Computed values

compound & symmetry & case & functional & remark & formation energy from the elements [eV/atom] \\
\hline
V2MoC & Cmcm, No. 63 & - & DFT-PBEsol & - & -0.31 \\
RuFeCe2Si2 & P-4m2, No. 115 & - & DFT-PBEsol & - & -0.66 \\
IrRu3Zr2Si2Ge & Amm2, No. 38 & - & DFT-r2SCAN & - & -0.76 \\
Au2CuGa & P4/mmm & - & mBEEF & - & -0.17 \\
Ni4AuIn & C2/m & - & RPA@r2SCAN & - & -0.01 \\
TaVGe & I4/mmm, No. 139 & - & MACE-MPA-0 (machine-learned potential) & - & -0.14 \\
In2ScKBr6 & R3, No. 146 & R3 order with 80% unlike pairs & DFT-HSE06 & - & -1.49 \\
Cr7CaO12 & Im-3, No. 204 & - & DFT-PBEsol & - & -2.03 \\
SnZnV4C2 & P-6m2, No. 187 & - & PET-OMat-S (machine-learned potential) & - & -0.37 \\
HfCdCu3O6 & R3m, No. 160 & - & MACE-MPA-0 (machine-learned potential) & - & -1.27 \\
LiTiHf2O6 & I4/m & - & DFT (LDA) & doubtful: it includes the strain energy of another functional's geometry & -2.96 \\
InNi2Pd & I-4m2, No. 119 & - & rMS-RPBEl & - & -0.15 \\